DFT results

Compound & Symmetry & Case & Method & Remark & Result \\
\hline
single-layer WSe$_2$ with an amorphous HfO$_2$ overlayer & - & Hf atom (bonded to 7 O at 2.05 to 2.54 Å and 1 F at 2.08 Å; bonded to the added F; 3.0 Å into the amorphous HfO2 from the interface) at an O dangling bond (backed by two Hf) with F in place of the O (charge 0; 1.4 Å into the amorphous HfO2 from the interface) in a stack & r²SCAN ΔSCF on HSE06+D3(BJ) geometries & atoms' shifts narrowly missed their lab check; one small model of the interface; the frozen core made Hf's shifts 21% too large in test molecules & core-level Hf 4f binding-energy shift (relative to the mean line inside the amorphous HfO2 without the defect) 0.89 eV \\
monoclinic HfO2(001) on amorphous SiO2 & - & Hf atom (bonded to 6 O at 2.02 to 2.39 Å and 1 N at 2.10 Å; bonded to the added N; 1.3 Å into the monoclinic HfO2 from the interface) at an O vacancy with added N (charge -1; 0.3 Å into the monoclinic HfO2 from the interface) in a stack & HSE06 ΔSCF & atoms' shifts narrowly missed their lab check; one small model of the interface; the frozen core made Hf's shifts 21% too large in test molecules & core-level Hf 4f binding-energy shift (relative to the mean line inside the monoclinic HfO2 without the defect) -0.61 eV \\
monoclinic hafnia & P2$_1$/c & complex formed by a S substitutional on O and a Nb substitutional on Hf, charge +1, on the O site with 3 Hf at 2.04 to 2.14 Å, atom: Hf with 6 O at 2.03 to 2.25 Å and 1 S at 2.57 Å, 2.6 Å from the defect & HSE06 ΔSCF on r²SCAN geometries & such values missed their lab check, which had only other elements; the frozen core may make Hf's shifts 10 to 20% too large & core-level Hf 4f binding-energy shift (relative to the perfect crystal) 0.15 eV \\
cubic yttria & Ia$\bar{3}$ & complex formed by a native O interstitial and a Hf substitutional on Y, charge -1, on the Y site with 6 O at 2.25 to 2.33 Å, atom: Hf with 7 O at 2.06 to 2.45 Å, part of the defect & PBEsol ΔSCF on r²SCAN geometries & such values missed their lab check, which had only other elements; the frozen core may make Hf's shifts 10 to 20% too large & core-level Hf 4f binding-energy shift (relative to Hf on Y's site at charge +1) -0.55 eV \\
Hf$_{0.5}$Zr$_{0.5}$O$_2$/SiO$_2$ gate stack on Si(001) & - & Hf atom (bonded to 6 O at 1.97 to 2.41 Å; 4.3 Å from the defect's centre; 0.7 Å into the amorphous SiO2 from the SiO2/Hf0.5Zr0.5O2 interface nearest the channel's lower face) at interstitial H (charge +1; 2.8 Å into the amorphous SiO2 from the SiO2/Hf0.5Zr0.5O2 interface nearest the channel's lower face) in a stack & PBEsol ΔSCF on HSE06 geometries & atoms' shifts narrowly missed their lab check; one small model of the interface; without the defect, a final state kept from drawing electrons into an empty level; a final state kept from drawing electrons into an empty level; the frozen core made Hf's shifts 21% too large in test molecules & core-level Hf 4f binding-energy shift (relative to the same atom without the defect) 0.31 eV; initial-state part of the Hf 4f shift (relative to the same atom without the defect) 0.33 eV; final-state (screening) part of the Hf 4f shift (relative to the same atom without the defect) -0.02 eV \\
beta-gallium(III) oxide & - & complex formed by an interstitial H atom and a Hf substitutional on Ga, charge 0, on the Ga site with 6 O at 1.94 to 2.07 Å, atom: Hf with 1 H at 2.04 Å and 6 O at 2.04 to 2.26 Å, part of the defect & r²SCAN ΔSCF & such values missed their lab check, which had only other elements; the frozen core may make Hf's shifts 10 to 20% too large & core-level Hf 4f binding-energy shift (relative to Hf on Ga's site at charge +1) -0.70 eV; initial-state part of the Hf 4f shift (relative to Hf on Ga's site at charge +1) -0.51 eV; final-state (screening) part of the Hf 4f shift (relative to Hf on Ga's site at charge +1) -0.19 eV \\
orthorhombic Hf0.5Zr0.5O2(100) on amorphous SiO2 & - & Hf atom (bonded to 7 O at 2.05 to 2.60 Å and 1 Cl at 2.52 Å; bonded to the added Cl; 0.8 Å into the orthorhombic Hf0.5Zr0.5O2 from the interface) at an O vacancy with added Cl (charge -1; 0.6 Å into the orthorhombic Hf0.5Zr0.5O2 from the interface) in a stack & r²SCAN ΔSCF on HSE06 geometries & atoms' shifts narrowly missed their lab check; one small model of the interface; the alloy is an ordered stand-in; the frozen core made Hf's shifts 21% too large in test molecules & core-level Hf 4f binding-energy shift (relative to the mean line inside the orthorhombic Hf0.5Zr0.5O2 without the defect) -0.14 eV \\